Simulation summary

## silicon (Si) (space group Fd-3m), ordered alloy formed by replacing 1 out of every 16 Si atoms with Te, neutral Si15Te supercell, space group R3m, (111)[11-2] shear, all other stress components relaxed
RPBE results
remark: the structure may change to another form before the highest stress; the cell distorts with no load, and only one orientation of that was followed; a metastable form, as the cell has a lower one with no load
τ_true(γ = 32.4%): 5.85 GPa
τ_true(γ = 35.9%): 6.07 GPa
τ_true(γ = 39.4%): 6.10 GPa
τ_true(γ = 42.9%): 5.88 GPa

## indium oxide (In2O3) (space group Ia-3), bixbyite-type, (011)[100] shear, remaining stresses relaxed
RPBE results
τ_true(γ = 1.4%): 0.74 GPa
τ_true(γ = 3.5%): 1.83 GPa
τ_true(γ = 7%): 3.62 GPa
τ_true(γ = 10.5%): 5.31 GPa
τ_true(γ = 14%): 6.84 GPa
τ_true(γ = 17.5%): 8.07 GPa

## BN (space group P63/mmc), layered hexagonal structure, in shear on (0001) along [1-100], other stresses relaxed
r2SCAN+rVV10 results
τ_true(γ = 8.8%): 0.36 GPa
τ_true(γ = 9.6%): 0.34 GPa
τ_true(γ = 10.5%): 0.29 GPa

## Rh2Si (rhodium silicide) (space group Pnma), Co2Si-type cell with c > a > b, [010] shear loading on (101), otherwise stress-free
r2SCAN results
τ_true(γ = 1.4%): 1.66 GPa
τ_true(γ = 3.5%): 4.09 GPa
τ_true(γ = 7%): 7.71 GPa
τ_true(γ = 10.5%): 10.0 GPa
τ_true(γ = 12.2%): 10.3 GPa
τ_true(γ = 14%): 10.1 GPa